Computed values

formula & symmetry & functional & result \\
\hline
YAu & Cmcm & r²SCAN & electric field gradient V$_{zz}$ at Au 21.4 ×10²¹ V/m²; (V$_{xx}$ − V$_{yy}$)/V$_{zz}$ at the Au site 0.08; abs(C$_Q$) for Au 283 MHz; highest-frequency Au NQR line 141 MHz \\
tetragonal La$_2$Ag$_3$AuSn$_4$ & P$\bar{4}$m2 & r²SCAN & electric field gradient V$_{zz}$ at Au -7.61 ×10²¹ V/m²; (V$_{xx}$ − V$_{yy}$)/V$_{zz}$ at the Au site 0.00 \\
rhombohedral HgSnF$_6$ & R$\bar{3}$ & r²SCAN & electric field gradient V$_{zz}$ at Hg -4.52 ×10²¹ V/m²; (V$_{xx}$ − V$_{yy}$)/V$_{zz}$ at the Hg site 0.00; abs(C$_Q$) for Hg 42.3 MHz; highest-frequency Hg NQR line 21.2 MHz \\
orthorhombic Pd$_{14}$PtIn & Amm2 & r²SCAN & electric field gradient V$_{zz}$ at Pt 1.74 ×10²¹ V/m²; (V$_{xx}$ − V$_{yy}$)/V$_{zz}$ at the Pt site 0.83 \\